When RhCu2Br6 (C2/m) is calculated with r2SCAN, the T_ord (mean field) is 76 K, the Curie–Weiss temperature is 76 K and the bandwidth of spin-wave excitations is 136 meV.

When Sn2Rh3Y (P6/mmm) is calculated with r2SCAN, the shortest Rh–Sn distance is 2.62 angstrom and the shortest Y–Sn distance is 3.31 angstrom.